Calculated properties

Compound, Symmetry, Case, Functional, Remark, Result
"TiN(111) surface with a full O monolayer at bulk-continuation N sites, one in three O present as O-H", -, "reaction OH* + AcOH → OAc* + H2O (AcOH = acetic acid), 0.93 nm² periodic slab model", r2SCAN+rVV10, the saddle may be that of another motion, ZPE contribution to the energy of the transition state measured from the separated reactants 0.02 eV
hexagonal InN, "P63mc, No. 186", "substitutional Ge on the N site at the (10-10) IDB*, net charge -1 e", PBEsol on r2SCAN geometries, not checked against measurements, "segregation energy at the site closest to the fault plane (negative = bound) 0.108 eV; ΔE_seg (most favorable site near the fault, negative = segregation favored) -0.005 eV"
gas-phase ion-pair formation e⁻ + Sn(SMe)4 → Sn(SMe)3⁺ + SMe⁻ + e⁻, -, -, ωB97M-V//ωB97X-D3(BJ), not checked against measurements, reaction threshold energy from thermochemistry at 0 K 7.57 eV
"Ni/AlN(10-10) (single adatom, bare surface)", -, -, r2SCAN+rVV10, functionals disagree on its spin, "shortest interatomic distance to N at the equilibrium adsorption site (lowest in energy) 2.05 Å; adatom height at the lowest-energy site, relative to the outermost atom of the clean surface 1.36 Å; q_Bader at the most stable adsorption site -0.06 e; Hirshfeld spin moment (absolute value) of the adsorbed atom at its global-minimum adsorption site 1.42 Bohr magnetons"
gas-phase dissociative ionization e⁻ + 1-C6H12 → CH3CH2CH2CHCHCH2 + H⁺ + 2 e⁻, -, parent molecule: 1-hexene, ωB97M-V//ωB97X-D3(BJ), -, reaction threshold energy from thermochemistry at 0 K 17.02 eV
orthorhombic Si2Ti, "Fddd, No. 70", "point defect Br_i, kick-out configuration with Br on the Si site, in equilibrium with 1 bar HBr and 1 bar H2, provided no compound precipitates", PBEsol on rescaled r2SCAN geometries, not checked against measurements, log10 of the bromine solubility (atoms per host atom) at 100 °C -65.0; log10 of the bromine solubility (atoms per host atom) at 400 °C -38.4; log10 of the bromine solubility (atoms per host atom) at 800 °C -26.0
zinc-blende CSi, -, "point defect Fe_i, 1×10^20 uncharged defects per cm³, each with 2 unpaired electrons", HSE06 (partly with r2SCAN force constants) + T-matrix and Boltzmann transport, "the same calculation in r2SCAN missed its lab check; leaves out scattering by the defect's spin or reorientation; may not be converged in the phonon mesh; from a small supercell, whose images affect the defect strongly", phonon thermal conductivity at 200 K 276 W/mK; phonon thermal conductivity at 400 K 160 W/mK; phonon thermal conductivity at 600 K 117 W/mK
Mo, Im-3m, off-center N on Mo's site, LAK + defect scattering theory, -, Δρ_0/c in the dilute limit 9.19 μΩ cm per at.%
amorphous AlF3, -, "reaction Al* + F* + Zn(C2H5)2(g) → Al(C2H5)* + ZnF(C2H5)(g) at a top Al atom (originally bonded to 5 F), 1.39 nm² cell", HSE06-D3(BJ)//r2SCAN+rVV10, not checked against measurements; one site of one small amorphous model, ligand uptake energy (negative = exothermic) 0.63 eV
gas-phase reaction MoO2 → MoO + O, -, -, ωB97M-V//PBE0-D3(BJ), not checked against measurements, DH_298 (bond dissociation enthalpy) 614.0 kJ/mol; ΔG_rxn at 298 K and 1 bar 576 kJ/mol; ΔG_rxn at 500 K and 1 bar 550 kJ/mol; ΔG_rxn at 700 K and 1 bar 523 kJ/mol
B4 OZn, -, "point defect La_Zn, Δμ_i = 0 for all elements, relative to the elemental phases", rev-vdW-DF2 with HSE06 band edges, not converged with the cell's size; not checked against measurements, "E_form (E_F at midgap) -4.05 eV; energetically most favorable charge state, Fermi level halfway between VBM and CBM 1 e"
OSG network (SiCOH) of composition Si27C18O45H54 with 1.5 silicon atoms per CH3 group, -, "reaction Si-CH3 + CH3OH → Si-OCH3 + CH4 of one molecule with one Si-CH3 bond, transition state of attack on Si (linked to 3 O, 1 C) with C leaving (linked to 3 H, 1 Si, at 111°/111°/111° to the bond), for one representative linkage of 1.85 Å", r2SCAN+rVV10, the glass is a bond-switching model, imaginary normal-mode frequency with the remainder of the glass matrix immobilized 938 1/cm; r(Si_attacked–C_leaving) 2.23 Å; distance between the attacked Si and the O of the molecule 1.82 Å; interatomic distance between the reacting molecule's O and the migrating H 1.09 Å; distance d(C–H) between the leaving and transferred atoms 1.49 Å
"heavily silicon-doped InAs (F-43m, 1.1×10²¹ dopant atoms/cm³ on 6.25% of the indium sites)", -, "periodically repeated neutral impurity, at the pure host's r2SCAN+rVV10 lattice constants, SOC not included", HSE06 on r2SCAN geometries, not checked against measurements; the sampled k-points may miss some valleys, "Fermi level referenced to the CBM in the charged, jellium-compensated undoped cell with as many conduction electrons 1.519 eV"
PHCl → PH + Cl (gas phase), -, -, ωB97M-V//ωB97X-D3(BJ), not checked against measurements, ΔE_diss(0 K) 3.41 eV
the gas-phase dissociative ionization e⁻ + ZrF4 → ZrF3⁺ + F + 2 e⁻, -, -, CCSD(T)//ωB97X-D3(BJ), not checked against measurements, reaction threshold energy from thermochemistry at 0 K 14.69 eV
post-reactive complex for Si(CH3)3(OCH3) + HOSiH2OSiH2OH → Si(CH3)3(OSiH2OSiH2OH) + CH3OH (gas phase), -, singlet; path: proton relay through the neighboring OH; second reactant: a molecular model of a pair of neighbouring silanols; surface modeled: silica, ωB97X-D3(BJ), -, d(Si–O) for the bond broken by the reaction 3.81 Å; Si–O Mayer BO (bond cleaved in the reaction) 0.00; H-O distance (shorter bond that the reaction breaks) 2.90 Å; H-O Mayer bond order (shorter bond that the reaction breaks) 0.00; H-O distance (longer bond that the reaction breaks) 3.11 Å; H-O Mayer bond order (longer bond that the reaction breaks) 0.00